DFT results

TaBr5 on the Al-terminated (110) surface of Al3Ta precovered with 7.2 Br/nm², 1.4 nm² cell
functional: rev-vdW-DF2
remark: the surface itself rearranges; may include a further rebuilding of the surface
q_ads (Bader): -0.01 e
ΔWF on adsorption: -0.08 eV
top harmonic vibrational frequency of the adsorbed species: 273 cm^-1

a single Mo adatom on Mo(110) with Au in a quarter of its top layer
functional: r2SCAN+rVV10
remark: this method missed its lab check on metal adatoms; the added element's arrangement is assumed; one such structure, met by chance
adsorption energy referenced to the free atom, for the incorporated or reconstructed state: -6.507 eV

wurtzite Al0.67Sc0.33N with Ga on 8.33% of the cation sites, (0001) film at -3% biaxial strain, one quasi-random Al28Sc16Ga4N48 cell, lowest unconstrained path found for polarization reversal in 48 formula units
functional: HSE06 on r2SCAN+rVV10 geometries
theoretical band gap (at the transition state): 4.27 eV

fcc iridium (space group Fm-3m), helium hopping between interstitial positions, path: the lowest for long-range travel
functional: RPBE
remark: the same calculation in PBEsol missed its lab check
ΔP_min, lowest principal value of the transition-state elastic dipole tensor less the orientational average of the ground-state one (P > 0 for expansion): -8.8 eV
middle principal value of the elastic dipole difference between the transition state and the orientational average of the ground state, positive for expansion: -0.1 eV
max. principal value of the migration dipole tensor, transition state minus orientational average of the ground state (> 0 for expansion): 13.2 eV